ordered NaBr0.5Cl0.5 in P4/mmm was studied in DFT-LDA (remark: doubtful: it includes the strain energy of another functional's geometry), where its enthalpy of mixing ΔH_mix from the Fm-3m end members NaCl and NaBr equals 12.79 meV/atom.